DFT results

α-cristobalite SiO2(101) with 4.9 single silanols per nm², band of the Si-O stretch of O bonded to Hf and Si (mixed with the Hf-O stretch of O bonded to Hf and Si; one mode per cell) at the reacting site before the step O-HfCl3* + iPrOH → O-HfCl2(OiPr)* + HCl (earlier: HfCl4 binds at O-H and loses Cl as HCl), 1.6 nm² cell by DFT (PBEsol) (remark: not checked against measurements; rough, from few k-points) -> per-cell infrared absorption intensity summed over x and y in the surface plane 210 km/mol